cubic Ag2O (Pn-3m), interstitial O, in equilibrium with the phases into which the crystal would decompose by r²SCAN with HSE06 band edges -> formation energy for EF in the middle of the band gap 1.08 eV
ZnGa2SiAs4 (I-42m), chromium replacing zinc, in the growth that favours it most by r²SCAN with HSE06 band edges -> formation energy for EF in the middle of the band gap 1.05 eV
LiB13C2 (Imma), aluminum replacing carbon, in the growth that favours it most by r²SCAN with HSE06 band edges -> formation energy for EF in the middle of the band gap 3.04 eV
AgHg2BS4 (Pmn21), mercury-on-silver antisite, in the growth that favours it most by r²SCAN with HSE06 band edges -> formation energy for EF in the middle of the band gap 0.08 eV